First-principles data

1. ZrAl2Si2 (P-3m1): DFT (LDA) DOS near EF (about ±0.2 eV) 0.250 states/eV per atom
2. TiPdIrAu (I-4m2): DFT-PBEsol DOS near EF (about ±0.2 eV) 0.472 states/eV per atom, Fermi velocity averaged over the Fermi surface 4.383 10⁵ m/s, G_VRH 88.53 GPa, E_VRH 235.5 GPa, elastic stiffness c11 283.7 GPa, elastic stiffness c12 205.6 GPa
3. ordered TiSi0.5Ge0.5 (P2/m): DFT-PBEsol DOS near EF (about ±0.2 eV) 0.586 states/eV per atom, Fermi velocity averaged over the Fermi surface 3.569 10⁵ m/s
4. fluorite-type PtSn2, (110) in-plane biaxial strain of -2.4%: OFR2 DOS near EF (about ±0.2 eV) 0.335 states/eV per atom, Fermi velocity averaged over the Fermi surface 8.489 10⁵ m/s, E_strained − E_unstrained 11.09 meV atom⁻¹, half-trace of the in-plane stress tensor (compression negative) -2.863 GPa
5. MoAu3 (P63/mmc), on the lattice of MoIr3: HSEsol+SOC DOS near EF (about ±0.2 eV) 0.545 states/eV per atom
6. PdIn (Pm-3m), -0.8% uniaxial strain along [110]: DFT-HSE06 DOS near EF (about ±0.2 eV) 0.263 states/eV per atom, Fermi velocity averaged over the Fermi surface 13.04 10⁵ m/s, E_strained − E_unstrained 0.622 meV atom⁻¹, uniaxial stress (tension positive) -1.203 GPa
7. NaMnSe2 (I-4m2): LDA+SOC DOS near EF (about ±0.2 eV) 0.443 states/eV per atom, maximum local spin moment 3.544 μB, highest atom-resolved orbital moment mL in absolute value 0.039 μB
8. RuRh2Al4 (Cmmm): rSCAN DOS near EF (about ±0.2 eV) 0.354 states/eV per atom
9. Y2CoGe (Amm2): DFT-r2SCAN DOS near EF (about ±0.2 eV) 0.937 states/eV per atom, Fermi velocity averaged over the Fermi surface 2.382 10⁵ m/s
10. HfZrTiSe6 (P312), pressurized to 1 GPa: vdW-DF-cx DOS near EF (about ±0.2 eV) 0.206 states/eV per atom
11. PtAgCu2 (P4mm), with the lattice vectors of NiAgCu2: DFT-r2SCAN DOS near EF (about ±0.2 eV) 0.299 states/eV per atom, Fermi velocity averaged over the Fermi surface 9.065 10⁵ m/s, isotropically averaged Drude plasma energy 7.326 eV, basal-plane Drude plasma energy ħω_p 7.503 eV, intraband plasma energy for polarisation parallel to the c axis 6.960 eV, product of resistivity and electron mean free path, averaged over directions 8.690 10⁻¹⁶ Ω m²
12. Ti2CuAg3 (P-6m2), (11-20) in-plane biaxial strain of +1.5%: LDA (VWN) DOS near EF (about ±0.2 eV) 0.792 states/eV per atom
13. V3W5 (Im-3m): N12 DOS near EF (about ±0.2 eV) 0.558 states/eV per atom
14. LaRh2PtB (P4/mmm), with the lattice vectors of YRh2PtB: r2SCAN-L DOS near EF (about ±0.2 eV) 0.180 states/eV per atom
15. Rh5Ni (P4/mmm), -2% [001] uniaxial strain: DFT-r2SCAN DOS near EF (about ±0.2 eV) 1.302 states/eV per atom, E_strained − E_unstrained 4.128 meV atom⁻¹, uniaxial stress (tension positive) -5.178 GPa
16. Gd2BiO2 (I4/mmm), (001) in-plane biaxial strain of -1%: BLYP+U DOS near EF (about ±0.2 eV) 0.128 states/eV per atom, spin polarization near the Fermi level -0.96 %, maximum local spin moment 6.847 μB
17. SnSTe (C2/m), +1.6% (100) biaxial strain, out-of-plane dimension fixed: DFT-r2SCAN DOS near EF (about ±0.2 eV) 0.149 states/eV per atom
18. Mo2ZrCN2 (P3m1): DFT-PBEsol DOS near EF (about ±0.2 eV) 0.492 states/eV per atom, G_VRH 115.1 GPa, E_VRH 307.1 GPa, elastic stiffness c11 493.2 GPa, elastic stiffness c12 195.8 GPa, elastic stiffness c13 241.7 GPa
19. Y3NbRu4 (P4/mmm): LAK (remark: doubtful) DOS near EF (about ±0.2 eV) 0.398 states/eV per atom
20. niobium digermanide (NbGe2) (I4/mmm): LDA (VWN) DOS near EF (about ±0.2 eV) 0.321 states/eV per atom, Fermi velocity averaged over the Fermi surface 6.752 10⁵ m/s
21. La2Pt2Zn (Immm): MS-B86bl DOS near EF (about ±0.2 eV) 0.657 states/eV per atom
22. Sc2HfGa (P4/mmm): DFT-PBEsol DOS near EF (about ±0.2 eV) 0.925 states/eV per atom, Fermi velocity averaged over the Fermi surface 2.801 10⁵ m/s, G_VRH 52.51 GPa, E_VRH 130.6 GPa, elastic stiffness c11 149.2 GPa, elastic stiffness c12 34.67 GPa
23. VMoN2 (Pnnm), with the lattice vectors of NbMoN2: OFR2 DOS near EF (about ±0.2 eV) 0.564 states/eV per atom
24. Mg4RhCu (P4/mmm): r2SCAN-L DOS near EF (about ±0.2 eV) 0.290 states/eV per atom